AlCo₃Ti₂ [Cmmm] was studied in DFT-PBEsol, where its total magnetic moment per atom equals 0.28 Bohr magnetons per atom.

L12 GaFe₃ [Pm3̄m] (-1% uniaxial strain along [110]) was studied in optB88-vdW+SOC, where its calculated bandgap equals 0.00 eV.

Within r2SCAN+D3(BJ), InGaPAs [I4̄m2] (remark: doubtful: it includes the strain energy of another functional's geometry) is found to have a formation energy per atom of -0.38 eV atom⁻¹.

Within vdW-DF-C09, AlMn₃V₂ [P4/mmm] (remark: doubtful: it includes the strain energy of another functional's geometry) is found to have a formation energy per atom of -0.12 eV atom⁻¹.

Within DFT-PBEsol, Al₅InAs₃P₃ [P3m1] (-2.25% uniaxial strain along [11-20]) (remark: doubtful: the gap is so narrow that the bands may be inverted) is found to have a me* of 0.33 m0.

Bi₃SbS₃ [P2₁/m] was studied in DFT-HSE06, where its atomic volume equals 31.5 Å^3/atom.

MnIn2 [P4/mmm] was studied in DFT-r2SCAN, where its mean density of states in a window of roughly ±0.2 eV centred on EF equals 0.533 states/eV per atom, its Fermi velocity averaged over the Fermi surface equals 6.654 10⁵ m/s, its spin polarisation near the Fermi level equals -20.61 %, its GH equals 31.73 GPa, its polycrystalline Young's modulus (Hill) equals 78.22 GPa and its C11 equals 100.6 GPa.

silver antimony disulfide (AgSbS₂) [Pma2] was studied in TM (remark: doubtful), where its index of refraction at 589 nm equals 2.929.

Co2Ag2Sn3 [Amm2] was studied in DFT-r2SCAN, where its total magnetic moment per atom equals 0.39 Bohr magnetons per atom.

Ge4S3Se [Pmm2] was studied in rev-vdW-DF2, where its formation energy per atom equals -0.32 eV atom⁻¹.

Within SevenNet-l3i5 (machine-learned potential), B2 PdMn (-2% biaxial strain in the (111) plane) (remark: not the ground state) is found to have a strain energy of 8.942 meV/atom and a mean in-plane stress σ∥ (positive = tensile) of -4.738 GPa.

Within DFT-r2SCAN, TiRuBi₂O₆ [C2/m] is found to have a formation energy per atom of -1.58 eV atom⁻¹.

Within DFT-r2SCAN, Al₄BN₄As [R3m] is found to have a ρ of 3.517 g/cm³, a ⟨dNN⟩ of 1.857 Å, a lattice parameter along the a axis of 2.951 Å, a cell length c of 46.90 Å and a mean radius of the first coordination shell around the arsenic site of 2.133 Å.

Within DFT-HSE06, Cu₆NiGe [P6̄m2] (on the lattice of PdCu6Ge) is found to have a calculated bandgap of 0.00 eV.

RhIrMnV [Pmmm] was studied in DFT-PBEsol (remark: doubtful), where its mean density of states in a window of roughly ±0.2 eV centred on EF equals 0.833 states/eV per atom, its Fermi velocity averaged over the Fermi surface equals 4.171 10⁵ m/s, its spin polarisation near the Fermi level equals -32.41 %, its maximum site-projected spin moment equals 2.169 μ_B, its E_MCA (positive: easy axis, negative: easy plane) equals -0.229 meV/atom and its E_MCA/V (easy axis positive) equals -2.845 MJ/m³.

Within DD-PBE0, calcium pyroniobate (Ca₂Nb₂O₇) [C2/m] is found to have a calculated minimum direct energy gap of 6.939 eV.